When ordered Cd0.2Hg0.8S (100) (space group Imm2) (4.2 Å film) is calculated with hybrid DFT (HSE06), the ionization potential is 6.18 eV.
When a nanosheet of 3R-NbSe2 (space group R3m) (2 layers) is calculated with DFT (PBEsol), the density of states within about 0.2 eV of the Fermi level is 0.869 states/eV per atom.